Compound  Symmetry  Theory  Result
La4RhIrSe2  P2/m  r²SCAN+rVV10  5d orbital population per Ir atom (occupied states) 8.1; occupied Ir 5d band centre relative to E<sub>F</sub> -2.54 eV; 4p orbital population per Se atom (occupied states) 4.5; occupied Se 4p band centre relative to E<sub>F</sub> -3.65 eV
MnIr<sub>2</sub>Ga<sub>4</sub>  R-3m, rhombohedral  r²SCAN  principal component of the electric field gradient at the manganese site 0.80 ×10²¹ V/m²; asymmetry parameter of the electric field gradient at Mn 0.00; absolute value of the nuclear quadrupole coupling constant of manganese 6.36 MHz; highest zero-field quadrupole resonance frequency of the Mn nuclei 1.91 MHz